Computed values

crystal & system & theory & remark & result \\
\hline
clean Ru(0001) surface & surface Ru atom (bonded to H and 9 Ru, and to C of the adsorbate; level with the adsorbate-free surface's top heavy atom) beside intact adsorbed MeCHO, coverage 0.99 × 10¹⁴ cm⁻² & PBEsol ΔSCF on r2SCAN+rVV10 geometries & at best metastable, as a reacted form is lower & core-level Ru 3d5/2 binding energy (from the Fermi level, calibrated to one measured line) 279.81 eV; core-level Ru 3d5/2 binding-energy shift (relative to the substrate's own line) -0.18 eV \\
clean RuAl(110) & surface Ru atom (bonded to 6 Al and 4 Ru, and to Cl of the adsorbate; 0.1 Å above the adsorbate-free surface's top heavy atom; one of 4 alike) beside intact adsorbed WCl6, coverage 1.00 × 10¹⁴ cm⁻² & PBEsol ΔSCF on r2SCAN+rVV10 geometries & its lab check passed, but had no case like this; its calibration, in a metal, may not carry over; at best metastable, as a reacted form is lower & core-level Ru 3d5/2 binding energy (from the Fermi level, calibrated to one measured line) 278.62 eV \\